Simulation summary

r2SCAN run on VCrGe in Pnma, #62 finished: electronic DOS at the Fermi energy = 0.38 per eV per atom
r2SCAN run on Y5Ga2Sn2 in Cmce, #64 finished: electronic DOS at the Fermi energy = 0.49 per eV per atom
r2SCAN run on Zr3Au4Al2 in C2/m, #12 finished: electronic DOS at the Fermi energy = 0.45 per eV per atom
r2SCAN run on WNiPt3 in C2/c, #15 finished: electronic DOS at the Fermi energy = 0.78 per eV per atom